First-principles data

* In-Ga-Zn oxide (amorphous, 1:4:1 metal atomic ratio), Ga atom (bonded to 5 O at 1.86 to 2.29 Å), melt-quench model no. 2, without defects: HSE06 on r2SCAN geometries (remark: such values missed their lab check; a learned potential made the glass) quadrupole coupling C_Q of ⁷¹Ga -21.0 MHz
* In-Ga-Zn oxide (amorphous, 5:1:3 metal atomic ratio), Zn atom (neighbours O at 1.94, 2.02 and 2.03 Å; H at 1.65 Å; nearest metal Zn at 2.87 Å; 1.65 Å from the defect) at interstitial H (charge -1; as H on metal; nearest metals Zn at 1.7 Å, In at 1.8 Å, Zn at 2.6 Å, Zn at 3.1 Å and Ga at 3.2 Å): HSE06 on r2SCAN geometries (remark: such values missed their lab check; a learned potential made the glass; usually not the lowest form at this charge) quadrupole coupling C_Q of ⁶⁷Zn 24.1 MHz, field-gradient asymmetry η 0.23
* gas-phase negative ion formation via e⁻ + NiFCl → NiCl⁻ + F: CCSD(T)//ωB97X-D3(BJ) (remark: not checked against measurements; a ground state's spin is unsure) thermochemical threshold energy at 0 K 3.48 eV
* polar Pca2₁ phase of ZrO$_{2}$ with 12.5 cat.% Gd and compensating vacancies on 3.12% of O sites, σ = 0, single SQS configuration, Zr$_{28}$Gd$_{4}$O$_{62}$: DFT (PBEsol) (remark: not checked against measurements; a more distorted form of the stress-free polar phase is lower) mean optical permittivity 5.31
* Mg at the fcc Ir Σ5 (210)[001] symmetric tilt GB, areal solute density 1/0.83 nm⁻²: DFT (r2SCAN) (remark: only its sign was checked against measurements; the fracture surfaces are metastable) Rice-Wang change in the work of separation per solute atom (negative if embrittling) (solute at its most stable site on either fracture surface) -1.18 eV, change in the work of separation per area (solute at its most stable site on either fracture surface) -0.23 J/m²
* adsorbed AlHF$_{2}$ on Al-terminated Al$_{3}$Ta(110): rev-vdW-DF2 shortest bond from adsorbate Al to surface Ta 2.79 Å, shortest bond from adsorbate Al to surface Al 2.85 Å, shortest bond from adsorbate F to surface Al 1.90 Å, Al-F bond length within the adsorbate 1.86 Å, Al-H bond length within the adsorbate 1.59 Å
* reaction RuCp2* + O* → Ru(Cp)* + cyclo[CH(O)CHCHCHCH]* on Ru(10-11): optB88-vdW//rev-vdW-DF2 (remark: this method puts whole depositions too far uphill) reaction energy (each species adsorbed separately) -1.83 eV
* BSG (Si$_{30}$B$_{8}$O$_{72}$, B:Si = 4:15), reaction Si-O + HF → Si-F + H-O of one molecule with one Si-O bond, at one 1.63 Å bond picked for a low product, with the attacked Si bonded to 4 O, and the leaving O to 1 B and 1 Si at an angle of 137° to the bond, in the product: r2SCAN+rVV10 (remark: the glass is a bond-switching model) distance from the attacked Si to the leaving O 2.89 Å, distance from the attacked Si to the molecule's F 1.60 Å, distance from the molecule's F to the transferred H 2.07 Å, distance from the leaving O to the transferred H 0.97 Å